First-principles data

- TiN(111), with a full layer of O in the places of the next N, and H on one O in three, surface Ti atom (bonded to 3 O, and to 2 F of the adsorbate; 1.0 Å above the adsorbate-free surface's top heavy atom) beside reacted SF6 (split into F4S (with no bond to the surface) and 2 × F (on Ti)), coverage 1.08 per nm²: PBEsol ΔSCF on r2SCAN+rVV10 geometries (remark: its lab check passed, but had no case like this; an idealized termination; other products may be lower) Ti 2p3/2 core-level shift with respect to the substrate line 1.56 eV
- clean C54 TiSi$_{2}$(001) surface, surface Ti atom (bonded to 8 Si, and to C of the adsorbate; level with the adsorbate-free surface's top heavy atom) beside intact adsorbed W(CO)6, coverage 0.64 per nm²: PBEsol ΔSCF on r2SCAN+rVV10 geometries (remark: its lab check passed, but had no case like this; the thin slab distorts; the surface is metastable, as it has a lower form; at best metastable, as a reacted form is lower) Ti 2p3/2 core-level shift with respect to the substrate line 0.48 eV